First-principles data

r²SCAN+rVV10 predicts that the (100) facet of Cd2Sn2As3P in C2 (terminated by half a layer of As, with CdSn beneath, from the bulk band edges) has an E_vac − E_VBM of 5.08 eV.
r²SCAN+U predicts that the (331) surface of K2MnF6 in Fm-3m (ending in half a plane of F over half a plane of KF, half a plane of Mn, half a plane of KF, 2 F, half a plane of F and KF, from the bulk band edges) has an E_vac − E_VBM of 8.90 eV.